First-principles data

Crystal	Space group	Functional	Remark	top zone-centre optical mode [cm^-1]
In4 N1 Sb3	Pmm2	GGA-PBEsol	without LO-TO splitting	465
Cd1 Pt1 V6	Pm-3	MACE-MPA-0 (machine-learned potential)	without LO-TO splitting	217